Simulation summary

formula	method	result
tetragonal In(110)/cubic SrS(100) stack	r2SCAN+rVV10	closest atomic contact across the interface 2.79 Å; interface dipole potential step ΔV 1.05 eV
tetragonal Ti5Si4(101)/tetragonal Ba2ZrS4(001) stack, coincidence cell 2	r2SCAN+rVV10	closest atomic contact across the interface 2.41 Å; interface dipole potential step ΔV 2.03 eV
hexagonal Ti2AlN(0001)/monoclinic In2Si2O7(010) stack	r2SCAN+rVV10	closest atomic contact across the interface 1.91 Å; interface dipole potential step ΔV 1.58 eV
TaN(10-10) [P-6m2]/tetragonal Ca4Bi2O(001) stack	r2SCAN+rVV10	closest atomic contact across the interface 2.64 Å; interface dipole potential step ΔV 1.22 eV
I4/mmm Mn2Au(110) on P63/mmc Ti2AlC(0001)	r2SCAN+rVV10	closest atomic contact across the interface 2.57 Å
Im-3m V(110) on C2/m In2Si2O7(110)	r2SCAN+rVV10	closest atomic contact across the interface 2.00 Å; interface dipole potential step ΔV 0.885 eV
tetragonal TiAlN2(110) [rock salt (100)]/cubic InAs(110) stack, coincidence cell 2	r2SCAN+rVV10	closest atomic contact across the interface 2.47 Å; interface dipole potential step ΔV -2.00 eV
cubic MgPd(100)/hexagonal CdS(11-20) stack	r2SCAN+rVV10	closest atomic contact across the interface 2.40 Å; interface dipole potential step ΔV -0.248 eV
R-3m PtCoO2(0001) on R-3m GeSb2Te4(0001)	r2SCAN+rVV10	closest atomic contact across the interface 2.50 Å; interface dipole potential step ΔV 0.953 eV
cubic TiNiSn(100)/cubic ZnGa2O4(100) stack, coincidence cell 2	r2SCAN+rVV10	closest atomic contact across the interface 1.85 Å; interface dipole potential step ΔV -0.672 eV
P213 CoSi(100) on Pnna GeAsSe(001)	r2SCAN+rVV10	closest atomic contact across the interface 2.27 Å; interface dipole potential step ΔV -0.181 eV
P6/mmm VB2(10-11) on Pmn21 Cu2HgSiS4(010), fit 2	r2SCAN+rVV10	closest atomic contact across the interface 2.00 Å; interface dipole potential step ΔV -0.272 eV
P-6m2 WN(10-10) on Fd-3m Ge(111), fit 3	r2SCAN+rVV10	closest atomic contact across the interface 1.99 Å; interface dipole potential step ΔV 0.152 eV
hexagonal Ti(10-11)/cubic LiF(100) stack	r2SCAN+rVV10	closest atomic contact across the interface 2.12 Å; interface dipole potential step ΔV 2.10 eV
orthorhombic Ti6Ge5(010)/hexagonal AlN(10-10) stack	r2SCAN+rVV10	closest atomic contact across the interface 2.03 Å; interface dipole potential step ΔV 0.213 eV
cubic TaN(100)/HfO2(100) [Pca2_1] stack	r2SCAN+rVV10	closest atomic contact across the interface 2.08 Å; interface dipole potential step ΔV -1.09 eV
hexagonal MoP(10-10)/tetragonal ThSiO4(110) stack	r2SCAN+rVV10	closest atomic contact across the interface 1.75 Å; interface dipole potential step ΔV 1.59 eV
orthorhombic TiGe2(010)/tetragonal FeGa3(111) stack, coincidence cell 2	r2SCAN+rVV10	closest atomic contact across the interface 2.38 Å; interface dipole potential step ΔV 0.297 eV
Pm-3m TiRe(110) on P-43m Cu3VSe4(110)	r2SCAN+rVV10	closest atomic contact across the interface 2.45 Å; interface dipole potential step ΔV -0.960 eV
orthorhombic NiGe(011)/trigonal CaCd2As2(10-11) stack	r2SCAN+rVV10	closest atomic contact across the interface 2.48 Å; interface dipole potential step ΔV 1.12 eV
P63/mmc Pm(0001) on I4/mmm Ca4P2O(001)	r2SCAN+rVV10	closest atomic contact across the interface 2.90 Å; interface dipole potential step ΔV 1.10 eV
cubic Al(111)/orthorhombic Ba3GeO(010) stack	r2SCAN+rVV10	closest atomic contact across the interface 1.77 Å; interface dipole potential step ΔV 2.15 eV
tetragonal Gd2BiO2(101)/trigonal SrZn2P2(0001) stack	r2SCAN+rVV10	closest atomic contact across the interface 2.09 Å; interface dipole potential step ΔV -2.36 eV
cubic Pd(110)/cubic ZnS(110) stack	r2SCAN+rVV10	closest atomic contact across the interface 2.30 Å; interface dipole potential step ΔV 0.000337 eV
cubic VH2(111)/4H SiC(10-10) stack	r2SCAN+rVV10	closest atomic contact across the interface 2.05 Å; interface dipole potential step ΔV -0.160 eV
tetragonal MoO2(100)/rhombohedral KPrTe2(10-14) stack	r2SCAN+rVV10	closest atomic contact across the interface 2.28 Å; interface dipole potential step ΔV 0.832 eV
cubic ZrN(100)/tetragonal HfSiO4(101) stack, coincidence cell 2	r2SCAN+rVV10	closest atomic contact across the interface 2.16 Å; interface dipole potential step ΔV -0.354 eV
cubic RuAl(100)/tetragonal ZnSiAs2(100) stack	r2SCAN+rVV10	closest atomic contact across the interface 2.28 Å; interface dipole potential step ΔV -0.194 eV
hexagonal AuSn(10-10)/monoclinic CaAl4O7(100) stack	r2SCAN+rVV10	closest atomic contact across the interface 2.41 Å; interface dipole potential step ΔV 0.684 eV
Fm-3m Au(110) on P-4m2 Ga2AsP(100) [zincblende (110)]	r2SCAN+rVV10	closest atomic contact across the interface 2.35 Å; interface dipole potential step ΔV 0.288 eV
orthorhombic RuB2(110)/cubic LiH(100) stack	r2SCAN+rVV10	closest atomic contact across the interface 1.26 Å; interface dipole potential step ΔV 2.28 eV
hexagonal C(0001)/hexagonal AlN(10-10) stack	r2SCAN+rVV10	closest atomic contact across the interface 3.02 Å; interface dipole potential step ΔV -0.628 eV